1. rhombohedral GeBiSbTe4 (R3m, no. 160): optB88-vdW (remark: without LO-TO splitting) highest-frequency Γ mode without LO–TO splitting 168 1/cm
2. monoclinic Al4Ni3(001) surface (C2/m, no. 12), 13.7-Å-thick slab: AM05 E_vac − E_F 4.16 eV
3. In2PAs (P3m1): HSE06@PBE calculated minimum vertical band gap 0.746 eV
4. BiSb3Se3Te3, neutral Se vacancy (next to 2 Bi and 4 Sb) in a sheet, 20-atom cell: hybrid DFT (HSE06) (remark: doubtful) electron affinity χ 3.99 eV